Simulation summary

CoGa4Al (I4/mcm) by r2SCAN => mean energy for a set of vacant lattice sites 0.82 eV
orthorhombic V2C, interstitial F atom by r2SCAN => single-atom fluorine binding energy in the host 1.16 eV, volume occupied by a single inserted F atom 5.6 Å3, net cell magnetic moment change ΔM for one added F atom 0.00 μB
Rh3AuZn4 (Pmmm, orthorhombic) by RPBE (remark: −0.62 eV on another face) => energy of adsorption of H minus that of OH using the Hammer–Hansen–Nørskov revised PBE (RPBE) functional -0.87 eV
NbPdTe2 (P21/c, monoclinic) by r2SCAN+rVV10 => layer exfoliation energy 24.8 meV/Å², exfoliation energy without dispersion correction 6.36 meV/Å²
rock-salt NaF (Fm-3m) by r2SCAN+rVV10 => net magnetization 0.00 μB per atom
Bi2Mg4O9 (P-3c1, trigonal) by r2SCANh => calculated bandgap energy 2.80 eV
Cu8Ga7SiO16 (C2/m, monoclinic) by r2SCANh => calculated bandgap energy 0.00 eV
ThCu4Au (F-43m) by PBEsol => net magnetization 0.00 μB per atom